DFT results

We ran DD-RSH-CAM on the La_Si defect in zircon-type hafnium silicate (remark: less sure for a partly filled d or f shell; a charge may not be stable; this method missed its lab check) and found that its (+2/+3) charge transition level above the VBM is 1.59 eV, its (+2/+3) charge transition level below the CBM is 7.27 eV, its (+1/+2) charge transition level above the VBM is 1.74 eV, its (+1/+2) charge transition level below the CBM is 7.13 eV, its (0/+1) charge transition level above the VBM is 3.19 eV and its (0/+1) charge transition level below the CBM is 5.67 eV.